Computed values

Crystal; Symmetry; Case; Theory; Remark; Work function [eV]
MoTiC₂; P6̄m2; (112̄0) facet, 5.4 Å film; RPBE; doubtful: the cells may differ in a second way, such as a distortion that only some of them made, so their differences needn't come from the stated change; 3.93
TaRu2Al; P4/mmm; (110) surface, 8.8 Å film; LDA; -; 4.94